DFT results

crystal, space group, case, theory, result
K2NiF4-type potassium tetrafluorocobaltate(II), -, "(001) surface, 19.6 Å slab", DFT (r2SCAN), nearest-neighbor distance averaged over all atoms 2.199 Å; z_max − z_min of the slab's atomic positions 17.02 Å; closest atom–atom distance 1.997 Å
Au (gold), No. 166, "(0001) surface, 4.8 Å slab", DFT (r2SCAN), nearest-neighbor distance averaged over all atoms 2.890 Å; z_max − z_min of the slab's atomic positions 2.580 Å; closest atom–atom distance 2.890 Å
YAuO(100), No. 129, 3.8 Å slab, DFT (r2SCAN), nearest-neighbor distance averaged over all atoms 2.470 Å; z_max − z_min of the slab's atomic positions 3.046 Å; closest atom–atom distance 2.181 Å
CsMgBi(100), No. 129, 12.5 Å slab, DFT-PBEsol, nearest-neighbor distance averaged over all atoms 3.209 Å; z_max − z_min of the slab's atomic positions 10.55 Å; closest atom–atom distance 2.846 Å
Y5ScAl4(110), No. 123, 5.0 Å slab, DFT (r2SCAN), nearest-neighbor distance averaged over all atoms 3.072 Å; z_max − z_min of the slab's atomic positions 3.413 Å; closest atom–atom distance 3.055 Å
HoTl3, Pm-3m, "(111) surface, 8.1 Å film", DFT-PBEsol, nearest-neighbor distance averaged over all atoms 3.270 Å; z_max − z_min of the slab's atomic positions 5.601 Å; closest atom–atom distance 3.262 Å
SrCaI4, No. 10, "atomically thin sheet, 1L", HSE06+D3, nearest-neighbor distance averaged over all atoms 3.181 Å; height difference Δz between the highest and lowest atoms 3.602 Å; unit-cell edge length a 4.646 Å; b-axis lattice constant 8.075 Å
HfZrCSi(110), No. 123, 12.5 Å slab, DFT (r2SCAN), nearest-neighbor distance averaged over all atoms 2.417 Å; z_max − z_min of the slab's atomic positions 11.02 Å; closest atom–atom distance 2.228 Å